First-principles data

formula  symmetry  case  theory  remark  result
RuAl (ruthenium monoaluminide)  Pm-3m, #221  V_Ru–S complex, S with 7 Ru and 4 Al neighbors, one Al leaving its site to form the antisite Al_Ru, incl. vacancy formation, μ_S from S2(g), μ_Ru from pure Ru  r²SCAN+rVV10 on rescaled r²SCAN geometries  not checked against measurements  solution energy E_sol excluding zero-point energy 0.46 eV; heat of solution with the ZPE correction calculated in r2SCAN 0.49 eV
gas-phase reaction Si(CH3)3(N(CH3)2) + SiH(NH2)3 → SiH(CH3)3 + Si(NH2)3(N(CH3)2)  -  second reactant: a molecular model of a hydride on nitride; surface modeled: silicon nitride  CCSD(T)//ωB97X-D3(BJ)  not checked against measurements  Δ_rH(298 K) -14.4 kJ mol⁻¹